We ran ωB97X-D3(BJ) on gaseous Pt(CO)2(PH3)⁻ (doublet, anion of: dicarbonyl(phosphine)platinum) and found that its net Hirshfeld charge on the Pt atom is -0.14 e, its Hirshfeld charge q(CO) of each carbonyl ligand is -0.37 e, its Hirshfeld charge of the phosphine ligand is -0.11 e, its Pt Hirshfeld spin population is 0.22, its Hirshfeld-integrated spin density on each CO fragment is 0.31 and its Hirshfeld spin population on the PH₃ ligand is 0.15.